Calculated properties

r2SCAN meta-GGA gives CaFeAl11 [C2/m] a net moment of 0.00 μB/atom.
r2SCAN+U gives BiO10V5 [P1] a nearest neighbours (V–O) of 1.76 Å and a nearest neighbours (Bi–O) of 2.32 Å.
r2SCAN meta-GGA predicts that La5Mg6Sc [Cmmm] has an electrons per atom (filled shells, La 5d) of 2.8, a band centre from the Fermi level (filled shells, La 5d) of -1.10 eV, an electrons per atom (filled shells, La 4f) of 0.1, a band centre from the Fermi level (filled shells, La 4f) of -0.60 eV, an electrons per atom (filled shells, Sc 3d) of 1.8 and a band centre from the Fermi level (filled shells, Sc 3d) of -0.79 eV.
r2SCAN meta-GGA predicts that CaLaN2Rh2 [P-4m2] has an interband ε2 (3 eV) of 5.7 and an interband ε2 (5 eV) of 5.2.